DFT results

We ran BEEF-vdW on a thin film exposing the (10-10) face of Zr2ScN3 (slab thickness ca. 11 Å, Miller indices {211} in the underlying cubic lattice, C substitution at the outermost N positions) and found that its density of electronic states g(E) within roughly 0.2 eV on either side of the Fermi level is 0.500 states/eV per atom.
Experimentally, TaB2 (P6/mmm) has a = 3.08, c = 3.27 Å (AlB2 type) and a density of 12.6 g/cm³ (298 K). We ran r2SCAN meta-GGA on hexagonal TaB2 and found that its a is 3.091 Å, its lattice parameter c is 3.316 Å, its crystal density is 12.26 g/cm^3, its nearest-neighbor distance averaged over all atoms is 2.002 Å and its average distance between Ta and its 12 nearest neighbours is 2.436 Å.
When a neutral La vacancy defect (v_La) (8-fold site) in Ga2AgLa8 in P-1 (33-site supercell, all Δμ = 0 relative to the elemental phases) is calculated with DFT-LDA (remark: doubtful: it includes the strain energy of another functional's geometry), the E_f is 0.77 eV.
When Ta substituting for Hf in Hf3VC4 in Pm-3m (1 in 12) is calculated with r2SCAN meta-GGA, the a is 4.529 Å, the average bond length at the dopant site (6 nearest neighbors) is 2.224 Å and the relative change in volume per atom is -0.632 %.
We ran r2SCAN meta-GGA on a neutral Ru vacancy in WRu3Ge4 in R3 (32-atom cell) and found that its density of electronic states g(E) within roughly 0.4 eV on either side of the Fermi level is 0.561 states/eV per atom.
When a neutral H interstitial defect (H_i) in Al3W in C2/m (supercell size: 32 atoms, chemical potential limit: W-rich) is calculated with r2SCAN meta-GGA, the E_f is 0.57 eV.
When NiFeHfSi2 in I-4m2 is calculated with PET-OMat-S (machine-learned potential), the incompressibility is 188 GPa.
We ran WC on an Al6Ga2Fe(10-10) slab in P-62m (slab thickness = 6.1 Å) (remark: doubtful: it includes the strain energy of another functional's geometry) and found that its surface formation energy is 0.96 J m⁻².
When AgPd12Mg3 in P4/mmm is calculated with DFT (PBEsol), the density of electronic states g(E) within roughly 0.4 eV on either side of the Fermi level is 0.868 states/eV per atom.
We ran mBEEF on a BiZrY(100) slab in I4/mmm (slab thickness = 4.3 Å) and found that its computed energy gap is 0.00 eV.
We ran r2SCAN+SOC on AuNaGe in Imm2 and found that its density of electronic states g(E) within roughly 0.4 eV on either side of the Fermi level is 0.279 states/eV per atom.
When neutral interstitial P (P_i) in AgRhP2O8 in P-1 (36-site supercell, all Δμ = 0 relative to the elemental phases) is calculated with HSE06 hybrid DFT (remark: doubtful: it includes the strain energy of another functional's geometry), the E_f is -3.06 eV.
When CrNi5 in P-62m is calculated with PBEsol+DMFT, the computed energy gap is 0.00 eV.
We ran SCAN+rVV10 on a CuNiZrSi2(100) slab in I-4m2 (slab thickness = 7.4 Å) and found that its workfunction is 4.53 eV.
We ran PBEsol+DMFT on the (110) surface of CrMn2Si in Fm-3m (7.8 Å film) and found that its largest persistent d-electron local moment in the paramagnet is 1.271 μ_B, its largest instantaneous d-shell magnetic moment is 2.357 μ_B and its quasi-particle mass in units of the bare band mass is 2.005.
When ordered Ti3Mo0.5W1.5Rh in I4mm is calculated with DFT-LDA, the density of electronic states g(E) within roughly 0.4 eV on either side of the Fermi level is 0.994 states/eV per atom.